DFT results

zinc-blende ZnS in F-43m, vacancy of Zn next to interstitial H, charge -1, atom: S with 1 H at 1.36 Å and 3 Zn at 2.38 to 2.39 Å, 1.4 Å from the defect
functional: r2SCAN meta-GGA
remark: leaves out electrons in basins with no nucleus
QTAIM atomic charge of S in the ground state: -0.49 e
defect-induced change in the Bader charge on sulfur: 0.45 e

hydroxylated monoclinic ZrO$_2$($\bar{1}$11) surface (4.5 bridging OH/nm²), S atom (bonded to H and C, and to Zr of the surface) of intact adsorbed PhSH, adsorption density 0.75 nm⁻²
functional: r2SCAN on r2SCAN+rVV10 geometries
remark: at best metastable, as a reacted form is lower
Q$_{Bader}$ of S (ground state): 0.03 e
Bader atomic charge q(S) in the core-hole final state, hole charge counted: -0.06 e
adsorbate Bader electron gain in the core-hole state (overstates charge transfer): 0.15

w-aluminum nitride, S–Sc complex (SN–ScAl), charge +1, atom: S with 3 Al at 2.20 Å and 1 Sc at 2.42 Å, part of the defect
functional: r2SCAN meta-GGA
QTAIM atomic charge of S in the ground state: -1.59 e